Calculated properties

alpha-quartz germanium oxide(0001) slab (P3_121), film 5.8 angstroms in thickness
functional: MACE-MPA-0 (machine-learned potential)
surface energy γ: 1.52 J m-2

zinc-blende GaSb (F-43m), (110) surface, 13.2 Å film
functional: GGA-PBE
surface energy γ: 0.46 J m-2

ordered Ga0.5Al0.5Sb(010) slab (Pmc2_1), film 7.5 angstroms in thickness
functional: GGA-PBEsol
surface energy γ: 0.54 J m-2

Ge2 Ni1 Pd1(100) slab (Pmn2_1), film 3.5 angstroms in thickness
functional: r²SCAN
remark: doubtful: it includes the strain energy of another functional's geometry
surface energy γ: 1.13 J m-2

PbCl2-type barium dichloride(001) slab, film 14.0 angstroms in thickness
functional: PET-OMat-S (machine-learned potential)
surface energy γ: 0.21 J m-2

Mo1 N2 V1(10-10) slab (P-3m1), film 9.6 angstroms in thickness
functional: LDA
remark: doubtful: it includes the strain energy of another functional's geometry
surface energy γ: 2.65 J m-2

As1 K1 Mg1(100) slab (P4/nmm), film 9.2 angstroms in thickness
functional: PET-OMat-S+D3(BJ) (machine-learned potential)
surface energy γ: 0.69 J m-2

In1 N3 Sc1 Y1(110) slab (I4mm), film 9.5 angstroms in thickness
functional: SevenNet-0 (machine-learned potential)
surface energy γ: 0.77 J m-2

La1 Y1(11-20) slab (P-6m2), film 8.9 angstroms in thickness
functional: SevenNet-0 (machine-learned potential)
surface energy γ: 0.50 J m-2

C2 Ta1 Zr1(110) slab (P4/mmm), film 4.6 angstroms in thickness
functional: GGA-PBE
surface energy γ: 1.66 J m-2

Al1 In1 O3(11-20) slab (R3m), film 4.9 angstroms in thickness
functional: WC
remark: doubtful: it includes the strain energy of another functional's geometry
surface energy γ: 1.62 J m-2

hcp copper(0001) slab, film 22.7 angstroms in thickness
functional: MS2
remark: doubtful: it includes the strain energy of another functional's geometry
surface energy γ: 1.70 J m-2
expt.: Cu (Fm-3m): mean surface energy = 1.725 J/m² (crystal-vapor)

ScInN2 (I41/amd), (001) surface, 4.5 Å film
functional: PET-OMAD-S (machine-learned potential)
surface energy γ: 1.07 J m-2

Co3 Ni2(001) slab (C2/m), film 7.7 angstroms in thickness
functional: MEAM (force field)
surface energy γ: 2.14 J m-2

C1 Ga2 O1(11-20) slab (P3m1), film 8.3 angstroms in thickness
functional: PW91
remark: doubtful: it includes the strain energy of another functional's geometry
surface energy γ: 1.18 J m-2

Hf3 Sc1(0001) slab (P6_3/mmc), film 5.0 angstroms in thickness
functional: revPBE
remark: doubtful: it includes the strain energy of another functional's geometry
surface energy γ: 1.47 J m-2